First-principles data

compound & symmetry & theory & result \\
\hline
Ca2Cu3GaGe4 & P-4m2 & r2SCAN & reflectance at 450 nm 50 %; reflectance at 550 nm 46 %; reflectance at 633 nm 48 %; reflectance at 650 nm 49 % \\
tetragonal LaPd9Sn2 & P4/mmm & r2SCAN & DOS(E_F) 0.19 per eV per atom \\
tetragonal Ca2Ni4GeSb3 & P-4m2 & r2SCAN & Sb 5s electron count per atom (filled states) 1.7; barycentre of the filled part of the Sb 5s band referenced to the Fermi energy -10.12 eV; Sb 5p electron count per atom (filled states) 3.9; barycentre of the filled part of the Sb 5p band referenced to the Fermi energy -3.69 eV \\
rhombohedral Bi2S3 (bismuth sulfide) & R-3m & r2SCAN+rVV10 & mean atoms-in-molecules (AIM) basin volume for Bi 22.3 Å³; mean atoms-in-molecules (AIM) basin volume for S 28.7 Å³ \\